First-principles data

LiIn (Pm-3m, #221) | DFT-PBEsol | magnetic moment per atom: 0.00 μB per atom
Cs₃AuO (P6₃/mmc, #194) | r²SCAN+rVV10 | magnetic moment per atom: 0.00 μB per atom
Li₄ZnO₃ (Pmn2₁, #31) | r²SCAN+rVV10 | magnetic moment per atom: 0.00 μB per atom
shandite-type Rh₃Pb₂Se₂ | DFT-r2SCAN | magnetic moment per atom: 0.00 μB per atom
Tl₂ThSn₂Te₅ (C2/m, #12) | r²SCAN+rVV10 | magnetic moment per atom: 0.00 μB per atom
HgVO₃ (P-1, #2) | r²SCAN+rVV10 | magnetic moment per atom: 0.00 μB per atom
TlNbO3 (C2/c) | DFT-r2SCAN | magnetic moment per atom: 0.00 μB per atom
Li2AgGe (R-3m) | r²SCAN+rVV10 | magnetic moment per atom: 0.00 μB per atom
SrPt₂Cd₄ (P4₂/mnm, #136) | DFT-r2SCAN | magnetic moment per atom: 0.00 μB per atom
Nowotny phase Mo₅Si₃C | DFT-r2SCAN | magnetic moment per atom: 0.00 μB per atom
LiC₅O₄N₂H₃·H₂O (P1, #1) | HSE06+D3 | magnetic moment per atom: 0.00 μB per atom
YBeAl₃ (I4mm, #107) | DFT-r2SCAN | magnetic moment per atom: 0.00 μB per atom
Li7SrIn (Amm2) | DFT-r2SCAN | magnetic moment per atom: 0.00 μB per atom
Nd₂Si₂O₇ (P2₁/c, #14) | DFT-r2SCAN (remark: 4f moments left out) | magnetic moment per atom: 0.00 μB per atom
La3YI2O12Cl2 (P1) | DFT-r2SCAN | magnetic moment per atom: 0.00 μB per atom
Al₂SbAs (R3m, #160) | optB86b-vdW | magnetic moment per atom: 0.00 μB per atom
hexagonal GaTe (P6₃/mmc, #194) | HSE06+D3 | magnetic moment per atom: 0.00 μB per atom
Rb₄CdP₂ (R-3m, #166) | r²SCAN+rVV10 | magnetic moment per atom: 0.00 μB per atom
CaGa₂AsH₂ (P1, #1) | DFT-r2SCAN | magnetic moment per atom: 0.00 μB per atom
CsSbI₄ (Cmcm, #63) | DFT-r2SCAN | magnetic moment per atom: 0.00 μB per atom
PdTa₂Se₅ (Cmcm, #63) | r²SCAN+rVV10 | magnetic moment per atom: 0.00 μB per atom
LiLa₂Mg₃ (P6₃/mmc, #194) | DFT-r2SCAN | magnetic moment per atom: 0.00 μB per atom
Pt₂ZnAl₂Si (P-4m2, #115) | DFT-PBE | magnetic moment per atom: 0.00 μB per atom
Sr₅Al₅Si₃H₂ (R3m, #160) | DFT-PBEsol | magnetic moment per atom: 0.00 μB per atom
HfMoSi (P4/nmm, #129) | DFT-r2SCAN | magnetic moment per atom: 0.00 μB per atom
YInTe2 (R-3m) | r²SCAN+rVV10 | magnetic moment per atom: 0.00 μB per atom
BaTaNbO₆ (P3, #143) | DFT-r2SCAN | magnetic moment per atom: 0.00 μB per atom
GdCoOsH₆ (R3m, #160) | DFT-r2SCAN | magnetic moment per atom: 0.00 μB per atom
Li₂RuSi (R-3m, #166) | DFT-r2SCAN | magnetic moment per atom: 0.00 μB per atom
Tl5S2I (I4/mcm) | r²SCAN+rVV10 | magnetic moment per atom: 0.00 μB per atom
YRuPO (P4/nmm, #129) | DFT-r2SCAN | magnetic moment per atom: 0.00 μB per atom
KIrB (P4/nmm) | DFT-PBEsol | magnetic moment per atom: 0.00 μB per atom